crystal  space group  method  result
La2SbS  P-3m1  r2SCAN+rVV10  interband contribution to ε2 at 0.5 eV 20; interband contribution to ε2 at 0.75 eV 24; interband contribution to ε2 at 1 eV 8.8; interband contribution to ε2 at 1.25 eV 5.3; interband contribution to ε2 at 1.5 eV 5.3; interband contribution to ε2 at 2 eV 6.2
Ba4Se2IBr  P2/m  r2SCAN+rVV10  interband contribution to ε2 at 3 eV 0.29; interband contribution to ε2 at 5 eV 3.0
Y6SnAs3S2  C2/m  r²SCAN  interband contribution to ε2 at 0.5 eV 13; interband contribution to ε2 at 0.75 eV 7.6; interband contribution to ε2 at 1 eV 7.3; interband contribution to ε2 at 1.25 eV 7.8; interband contribution to ε2 at 1.5 eV 8.2; interband contribution to ε2 at 2 eV 6.5
GaAgSc  Imm2  r²SCAN  interband contribution to ε2 at 0.5 eV 16; interband contribution to ε2 at 0.75 eV 34; interband contribution to ε2 at 1 eV 34; interband contribution to ε2 at 1.25 eV 38; interband contribution to ε2 at 1.5 eV 28; interband contribution to ε2 at 2 eV 15
In4Sb3Se  I-42m  r2SCAN+rVV10  interband contribution to ε2 at 0.5 eV 9.6; interband contribution to ε2 at 0.75 eV 9.8; interband contribution to ε2 at 1 eV 2.7; interband contribution to ε2 at 1.25 eV 0.93; interband contribution to ε2 at 1.5 eV 0.56; interband contribution to ε2 at 2 eV 3.7
Sn2Cr  Fddd  r²SCAN  interband contribution to ε2 at 0.5 eV 102; interband contribution to ε2 at 0.75 eV 78; interband contribution to ε2 at 1 eV 56; interband contribution to ε2 at 1.25 eV 49; interband contribution to ε2 at 1.5 eV 38; interband contribution to ε2 at 2 eV 28
Al2NbTa2  P4/mbm  r²SCAN  interband contribution to ε2 at 3 eV 16; interband contribution to ε2 at 5 eV 10
Zn3Pd9La  C2/m  r²SCAN  interband contribution to ε2 at 0.5 eV 76; interband contribution to ε2 at 0.75 eV 45; interband contribution to ε2 at 1 eV 31; interband contribution to ε2 at 1.25 eV 26; interband contribution to ε2 at 1.5 eV 25; interband contribution to ε2 at 2 eV 18
Ga2Pd2YLa  P-3m1  r²SCAN  interband contribution to ε2 at 3 eV 8.9; interband contribution to ε2 at 5 eV 6.5
Ti9C2N4  P-3c1  r²SCAN  interband contribution to ε2 at 3 eV 13; interband contribution to ε2 at 5 eV 8.7
YZr2Zn3  P4/mmm  r²SCAN  interband contribution to ε2 at 3 eV 13; interband contribution to ε2 at 5 eV 6.5
Sr2Ir3AgSn4  P-4m2  r²SCAN  interband contribution to ε2 at 3 eV 8.0; interband contribution to ε2 at 5 eV 6.5
chromium monophosphide  P-6m2  r²SCAN  interband contribution to ε2 at 0.5 eV 6.4; interband contribution to ε2 at 0.75 eV 7.1; interband contribution to ε2 at 1 eV 9.1; interband contribution to ε2 at 1.25 eV 12; interband contribution to ε2 at 1.5 eV 14; interband contribution to ε2 at 2 eV 19
Ga3CuYb  C2/m  r²SCAN  interband contribution to ε2 at 3 eV 16; interband contribution to ε2 at 5 eV 6.5
IrRhTiGe  I-4m2  r²SCAN  interband contribution to ε2 at 3 eV 30; interband contribution to ε2 at 5 eV 10
Al5ZnY6  Cmmm  r²SCAN  interband contribution to ε2 at 3 eV 16; interband contribution to ε2 at 5 eV 4.2
Al3Au4Sc  R-3m  r²SCAN  interband contribution to ε2 at 3 eV 15; interband contribution to ε2 at 5 eV 4.3
Ga2Cu3Ba  Cmcm  r²SCAN  interband contribution to ε2 at 3 eV 13; interband contribution to ε2 at 5 eV 5.4
Cu2NiMg  P4/mmm  r²SCAN  interband contribution to ε2 at 3 eV 9.3; interband contribution to ε2 at 5 eV 7.0
Bi2Mg  Cmcm  r2SCAN+rVV10  interband contribution to ε2 at 0.5 eV 16; interband contribution to ε2 at 0.75 eV 23; interband contribution to ε2 at 1 eV 32; interband contribution to ε2 at 1.25 eV 37; interband contribution to ε2 at 1.5 eV 25; interband contribution to ε2 at 2 eV 16
InCu6Ge  Pmm2  r²SCAN  interband contribution to ε2 at 0.5 eV 80; interband contribution to ε2 at 0.75 eV 41; interband contribution to ε2 at 1 eV 26; interband contribution to ε2 at 1.25 eV 13; interband contribution to ε2 at 1.5 eV 8.2; interband contribution to ε2 at 2 eV 7.9
Sc8As3SeS4  R-3m  r²SCAN  interband contribution to ε2 at 3 eV 6.2; interband contribution to ε2 at 5 eV 7.3
ZnIr2Ta  Pmmm  r²SCAN  interband contribution to ε2 at 0.5 eV 18; interband contribution to ε2 at 0.75 eV 7.5; interband contribution to ε2 at 1 eV 12; interband contribution to ε2 at 1.25 eV 15; interband contribution to ε2 at 1.5 eV 18; interband contribution to ε2 at 2 eV 21
Sn3Pd4Mg  I4/mmm  r²SCAN  interband contribution to ε2 at 0.5 eV 50; interband contribution to ε2 at 0.75 eV 49; interband contribution to ε2 at 1 eV 42; interband contribution to ε2 at 1.25 eV 26; interband contribution to ε2 at 1.5 eV 18; interband contribution to ε2 at 2 eV 10
ZnFeY2C  P4/mmm  r²SCAN  interband contribution to ε2 at 3 eV 11; interband contribution to ε2 at 5 eV 5.1
Sc6Si2AsSe3  C2/m  r²SCAN  interband contribution to ε2 at 0.5 eV 1.0; interband contribution to ε2 at 0.75 eV 4.6; interband contribution to ε2 at 1 eV 9.4; interband contribution to ε2 at 1.25 eV 13; interband contribution to ε2 at 1.5 eV 14; interband contribution to ε2 at 2 eV 13
CoPrGe3  I4mm  r²SCAN  interband contribution to ε2 at 0.5 eV 35; interband contribution to ε2 at 0.75 eV 41; interband contribution to ε2 at 1 eV 22; interband contribution to ε2 at 1.25 eV 33; interband contribution to ε2 at 1.5 eV 40; interband contribution to ε2 at 2 eV 28
GaAuSr2P  P21/m  r2SCAN+rVV10  interband contribution to ε2 at 3 eV 10; interband contribution to ε2 at 5 eV 5.9
AlMnCo2  Fm-3m  r²SCAN  interband contribution to ε2 at 3 eV 34; interband contribution to ε2 at 5 eV 6.0
Pd6ScSi4  P-6m2  r²SCAN  interband contribution to ε2 at 3 eV 14; interband contribution to ε2 at 5 eV 7.8
AlGaTa6  R-3  r²SCAN  interband contribution to ε2 at 3 eV 17; interband contribution to ε2 at 5 eV 10
Rh3NbTi2  P4/mmm  r²SCAN  interband contribution to ε2 at 3 eV 21; interband contribution to ε2 at 5 eV 13